CCSD(T)//ωB97X-D3(BJ) gives gaseous CrOCl4 (name: tetrachlorooxochromium) (remark: not checked against measurements) a vertical IE of 10.78 eV and an EA_adiab of 5.32 eV.

r²SCAN+rVV10//rev-vdW-DF2 gives the elementary step AlH(CH₃)F* → Al(CH₃)F* + H* at the Al/Ru-terminated (110) surface of RuAl (remark: this method puts whole depositions too far uphill; the slab's lower magnetic state isn't used) a surface reaction energy ΔE, each adsorbate in its own cell of -0.02 eV.

r²SCAN on r²SCAN+rVV10 geometries predicts that a C atom (in C2F3O2; bonded to 2 O and C) of reacted CF3COOH (split into C2F3O2 (on Hf) and H (on O)) on clean monoclinic HfO₂(-111) surface (0.76 nm⁻² coverage) (remark: other products may be lower; less sure, as electrons probably drifted into a level that the hole pulls down) has a net Bader charge of the core-ionized carbon atom, core-hole charge included of 0.58 e and a ΔN_Bader of the adsorbate (core-hole state minus ground state, overestimates charge transfer) of 0.34.

r²SCAN+rVV10 gives vacancy-compensated Y-doped Hf₀.₂₅Zr₀.₇₅O₂ in the antipolar Pbca structure, 6.25% Y on cation sites, 1.56% V_O on O sites (unstressed, disorder represented by a single Zr₂₃Hf₇Y₂O₆₃ quasirandom cell) an average Bader charge of Y of 2.24 e, an average Bader charge of Zr of 2.69 e, an average Bader charge of Hf of 2.72 e and an average Bader charge of O of -1.35 e.

harmonic transition-state theory on RPBE//rev-vdW-DF2 predicts that loss of one H atom from adsorbed CH₃CH(CH₃)N to the surface, forming CH₃C(CH₃)N* and H*, on Al-terminated NiAl(100) has a 200 °C forward rate constant, log10(k/s⁻¹) of 10.5, a 300 °C forward rate constant, log10(k/s⁻¹) of 10.9, a 400 °C forward rate constant, log10(k/s⁻¹) of 11.2 and a log10 of the reverse rate constant in s⁻¹ at 300 °C, per site at unit coverages of 4.8.

PBEsol on HSE06 geometries predicts that an indium–vacancy defect pair (In_Ga–V_O) in β-Ga₂O₃ [C2/m] (charge +1, spin 1/2, on the Ga site with 4 O at a mean 1.84 Å and the O site with 3 Ga at a mean 1.91 Å, about Cs symmetry, nucleus: In with 3 O at 2.05 to 2.07 Å, part of the defect and with the most spin) (remark: this charge is never the stable one; the isotropic part lacks core polarization) has a ¹¹⁵In isotropic hyperfine constant of 3998 MHz and a ¹¹⁵In dipolar hyperfine coupling T (A∥ = A_iso + 2T) of 96.1 MHz.

PBEsol on HSE06 geometries gives an aluminum–titanium defect pair (Al_Hf–Ti_Hf) in ordered Hf₀.₅Zr₀.₅O₂ [Pc] (polar orthorhombic phase, Hf and Zr in alternate (001) planes, charge 0, spin 1/2, about C1 symmetry, nucleus: Hf with 7 O at 2.05 to 2.30 Å, 3.61 Å from the atom with the most spin) (remark: a lower, rearranged state exists) a Voronoi atomic spin population ρ of 0.002 electrons.

r²SCAN on HSE06 geometries gives manganese substituting for gallium in GaAs (charge -1, spin 5/2, about Td symmetry, nucleus: Ga with 4 As at 2.45 to 2.46 Å, 6.93 Å from the atom with the most spin, mean of 12 alike) (remark: the isotropic part lacks core polarization; in a test radical the isotropic part was over 25% off the all-electron value) an A_iso(⁶⁹Ga) of 0.64 MHz and a Ga-69 dipolar hyperfine constant A_dip (A∥ = A_iso + 2A_dip) of 0.05 MHz.

HSE predicts that iridium substituting for carbon in Si₂CN₄ [Aea2] has a shortest Ir–N bond length, q = -2 of 1.75 Å, a Δr(Ir) from the lattice site, q = -2 of 1.17 Å, a shortest Ir–N bond length, q = -3 of 1.80 Å, a Δr(Ir) from the lattice site, q = -3 of 1.09 Å, a shortest Ir–C bond length, q = -4 of 1.93 Å and a Δr(Ir) from the lattice site, q = -4 of 1.79 Å.

HSE06+D3(BJ)//r²SCAN+rVV10 predicts that Ta_4 cluster supported on a MoSe₂ monolayer (lowest-lying isomer found, unreacted with the support) (remark: the same calculation in r2SCAN+rVV10 missed its lab check; rests on an intact structure that is metastable against reacting with the surface; the program warned about an electronic state) has a binding energy per atom relative to isolated adatoms (positive = bound) of 2.51 eV, an average binding energy per atom of the supported cluster, free-atom reference (positive = bound) of 5.03 eV and an E_frag (2 + 2 atoms, fragments adsorbed) of 5.98 eV.

ωB97X-D3(BJ) predicts that the abstraction reaction Sn(CH₃)₄ + CF₃ → Sn(CH₂)(CH₃)₃ + CHF₃ in the gas phase has a Hirshfeld charge of Sn in the first product of 0.51 e, a r(C–H) for the bond formed in the second product of 1.10 Å, a MBO(C–H) for the new bond in the second product of 0.99 and a net charge on C in the second product from Hirshfeld population analysis of 0.21 e.

LAK on r²SCAN geometries predicts that rhombohedral InGaZnO₄ (R3m) with As substituting for 11.1% of the Zn (1.4×10²¹ dopants per cm³) (crystal with Ga and Zn on separate layers, periodic array of neutral dopants, at the pristine r2SCAN lattice, dopant site point group 1, spin-orbit coupling not included) (remark: not checked against measurements; another form is close in energy, and other methods may prefer it; one dopant per cell can't show mixed charge states) has a number of free electrons per dopant atom of 1.

ωB97X-D3(BJ) gives the gas-phase oxidative addition Ru(C2H5)Cp(CO) + CH3OH → RuH(C2H5)(CH3O)Cp(CO) (remark: a species has a lower, rearranged form; the path may end in a higher isomer of the product) a reaction zero-point energy change ΔE_ZPE of 1.8 kJ/mol.

DD-PBE0 on HSE06 geometries gives antimony substituting for hafnium in zircon-type HfSiO₄ (charge 0, spin 1/2, about D2d symmetry, nucleus: O with 1 Si at 1.63 Å, 1 Sb at 2.15 Å and 1 Hf at 2.23 Å, 2.15 Å from the atom with the most spin, mean of 4 alike) (remark: this charge is never the stable one) a ¹⁷O Fermi contact term of -89.3 MHz, an A_dip(¹⁷O) (A∥ = A_iso + 2A_dip) of -13.9 MHz and a Voronoi atomic spin population ρ of 0.086 electrons.

rev-vdW-DF2 predicts that the band of the wag of NH2 bonded to Ge (mixed with the Ge-N stretch of NH2 bonded to Ge; one mode per cell) at the reacting site after the step NH3(g) → NH2* + H* (at the two atoms of one dimer (bare Ge and bare Ge)) on Si (001) (2×1 phase, H-capped elsewhere) (2.4 nm² supercell) (remark: the product may have lower forms) has an ω_harm of 502 1/cm.

LC-ωPBE-D3(BJ)/SMD//B3LYP-D4 gives the aqueous reaction HF + C6H5F3Si (SMILES F[Si](F)(F)c1ccccc1) → SiF4 + C6H6 (SMILES c1ccccc1) (undissociated molecules at 1 mol/L in pure water, no explicit solvent) (remark: checked against only a few measurements; the continuum hydrates HF too weakly) a Gibbs free energy change for the reaction at 25 °C of -104.5 kJ/mol.

r²SCAN+rVV10//rev-vdW-DF2 gives the splitting of adsorbed CH₃CHCH₂ into adsorbed CH₃CHCH and one hydrogen adatom on Si-terminated CoSi₂(111) with silicon predeposited at an areal density of 16.1 atoms/nm² (1.12 nm² surface supercell) (remark: the same calculation in rev-vdW-DF2 missed its lab check on clean surfaces' barriers; the barrier may be too high, as the path starts above the reactants' lowest state) a barrier height from the adsorbed reactant to the transition state of 1.79 eV, an Ea,rev (from separately adsorbed products) of 1.45 eV, an apparent activation energy relative to the gas-phase reactant of 0.29 eV and a transition-state destabilization relative to the clean surface, both energies referenced to the gas (positive = less stable) of 0.51 eV.

rev-vdW-DF2 gives C6H8 (1,3-cyclohexadiene) adsorbed on Mo(110) precovered by 3.6 PF₃ per nm² (1.12 nm² cell, chd: 1,3-cyclohexadiene) a d_min(C–Mo), adsorbate C to surface Mo of 2.19 Å, a d_min(H–Mo), adsorbate H to surface Mo of 2.02 Å, a r_max(C–C), adsorbate-internal bonds of 1.54 Å and an internal C-H bond length of the adsorbate of 1.16 Å.

PBE0-D3(BJ)/SMD//B3LYP-D4 gives the aqueous cleavage of the Ge-O bond of Ge(OH)3-OH by water (3 further explicit waters, in pure water, associative path) (remark: this method missed its lab check) a free energy of activation ΔG_act (25 °C, max. rise from reactants or any prior minimum) of 57.2 kJ/mol and a lg(k/s⁻¹) per bond from Eyring theory in pure H2O at 25 °C of 2.8.

ωB97M-V//ωB97X-D3(BJ) gives gaseous Pt(OOH)F5 (remark: a species has a lower, rearranged form) a ground-state spin degeneracy 2S+1 of 3.

ωB97M-V/SMD//B3LYP-D4 gives the intermediate of Si-O bond cleavage by water with H₃PO₄ as assisting agent in the SiGe cluster model Si(GeH₃)₃-OH, aqueous phase (3 further explicit waters, etchant at 1 mol/L, associative path; at this point: adduct) a Si-O WBO (bond to leaving group) of 0.44, a central Si atomic charge (IAO) of 0.52 e and an IAO-derived partial atomic charge on the O being displaced of -0.72 e.

PBEsol on rescaled r²SCAN geometries gives C migration by the interstitial mechanism in TaN [P-62m] (at rest C takes a site of N and pushes that atom out) (remark: not checked against measurements; the lowest interstitial has a host atom off its site, which may take a high barrier to reach; in the undisturbed crystal it would dissolve less, bind to vacancies much more strongly and perhaps move faster; a lower path may have been missed; reaching this path from the most stable site may cost more) an Em along [001] (no ZPE) of 4.54 eV and a diffusion barrier along [001] with r2SCAN zero-point correction of 4.54 eV.

r²SCAN with semicore states predicts that a Zn atom (bonded to 4 O at 1.96 to 2.02 Å) in amorphous In-Ga-Zn-O (In:Ga:Zn = 2:3:1) (quenched, defect-free, sample ID 3) (remark: such values missed their lab check; a learned potential made the glass) has a ⁶⁷Zn quadrupolar coupling constant C_Q of 20.7 MHz.

r²SCAN on r²SCAN+rVV10 geometries predicts that a Br atom (bonded to Ti, and to 2 Ru of the surface; Br-Ti 2.86 Å, Br-surface Ru 2.61 to 2.62 Å) of intact adsorbed TiBr4 on Ru(0001)-p(2×2)-O (θ = 1/4, hcp sites) (0.99 nm⁻² coverage) (remark: partly dissociated, with a bond stretched by over 18%; at best metastable, as a reacted form is lower; a bond of the surface opens) has a Bader atomic charge q(Br) in the electronic ground state of -0.36 e, a net Bader charge of the core-ionized bromine atom, core-hole charge included of 0.05 e and a ΔN_Bader of the adsorbate (core-hole state minus ground state, overestimates charge transfer) of 0.69.

GGA-PBEsol gives Ag substituting for Ir at the Σ5 (310)[001] symmetric tilt grain boundary in IrAl with the CsCl structure (1 solute atom per 0.85 nm²) (remark: not checked against measurements) an impurity segregation energy at the most favourable site with respect to a substitutional lattice site in bulk IrAl (negative = exothermic) of -0.83 eV.

r²SCAN predicts that Mg_Si at the C core of the 30° Shockley partial dislocation in SiC [F-43m] (Burgers vector 1/6⟨112⟩, line along ⟨110⟩, glide plane (111), core structure: glide set, with its core atoms paired along the line, one defect per 12.3 Å of line) has a nearest-neighbour distance of Mg in the bulk, charge state -1 of 2.06 Å, a Löwdin charge of Mg in the bulk, charge state -1 of 1.55 e and a Hirshfeld-projected atomic moment of magnesium in the bulk for defect charge -1 of 0.06 Bohr magnetons.

rev-vdW-DF2 gives the reaction Mo(N(CH₃)₂)4(g) + 4 Si₂Cl₆(g) → MoSi₂(s) + 6 SiCl₄(g) + 4 CH₃NCH₂(g) + 2 H₂(g) (remark: this method missed its lab check, putting depositions too far uphill) a reaction energy (electronic) of 1.46 eV, a ΔrG at 200 °C, pi = 1 bar for every gas of -3.74 eV, a ΔrG at 300 °C, pi = 1 bar for every gas of -4.65 eV and a ΔrG at 400 °C, pi = 1 bar for every gas of -5.56 eV.

r²SCAN predicts that an O atom (bonded to 1 In, 1 Ga and 1 Zn; 3.01 Å from the defect) at interstitial H (charge -1; as a hydroxyl; nearest metals Ga at 2.3 Å, Ga at 2.5 Å, Ga at 2.6 Å, Zn at 2.6 Å and In at 2.6 Å) in amorphous In-Ga-Zn-O (In:Ga:Zn = 2:1:2) (remark: not checked against measurements; a learned potential made the glass; metals trap two of the electrons, and in HSE06 such forms are almost never as stable as charge +1; includes a lasting rearrangement of the glass; without the cell's charged background, about 0.2 eV higher per unit of positive charge; with the core hole its sign may differ) has an initial-state O 1s core-level binding energy shift relative to the O average in the defect-free film of -0.49 eV and an O 1s BE shift (initial state only, same atom, defective minus pristine) of -0.22 eV.

DD-PBE0 on HSE06 geometries predicts that molybdenum substituting for titanium in rutile (TiO₂) (charge 0, spin 1, about C2h symmetry, nucleus: Ti with 6 O at 1.93 to 1.98 Å, 3.58 Å from the atom with the most spin, mean of 2 alike) has a Voronoi atomic spin population ρ of 0.032 electrons.

HSE predicts that nickel substituting for boron in c-BN (charge 0, spin 3/2, about Td symmetry, nucleus: N with 4 B at 1.55 to 1.57 Å, 3.97 Å from the atom with the most spin, mean of 12 alike) has an atomic p spin population ρp (PAW sphere) of 0.011 electrons.

HSE predicts that a fluorine–vacancy defect pair (F_N–V_Ga) in GaN (energetically preferred configuration in each charge state) (remark: not checked against measurements) has an algebraically smallest eigenvalue of Pij, the elastic dipole tensor, in the -1 charge state with EF at the valence-band edge (positive if the crystal expands) of 5.5 eV, a middle eigenvalue of the elastic dipole tensor, charge state -1, EF at the valence band maximum (positive for lattice expansion) of 5.8 eV and a P1 in the -1 charge state for EF = Ev (elastic dipole principal values ordered P1 ≥ P2 ≥ P3, positive for dilatation of the crystal) of 6.6 eV.

optB86b-vdW predicts that the ZrSe₂/In₂S₃ heterobilayer with polar α-In₂Se₃-type In₂S₃ (1×1 stacked on 1×1, lattice mismatch accommodated by straining the polar layer, when its dipole moment, initially directed away from ZrSe₂, is reversed) (remark: not checked against measurements; rough, as the gap is nearly or fully closed) has a shift of the electrostatic potential in the vacuum above relative to that in the vacuum below of 2.837 V.